| crystal | space group | method | r2SCAN-calculated ε_inf |
|---|---|---|---|
| orthorhombic MgAlTaWN₄ | Pmn2₁ | r²SCAN | 10.24 |
| rhombohedral ordered In₀.₅Al₀.₅BO₃ | R3̄ | r²SCAN | 3.27 |
| CuBeAlO3 | R-3m | r²SCAN | 4.74 |
| orthorhombic barium tungsten sulfide BaWS₄ | Pnma | r²SCAN | 5.25 |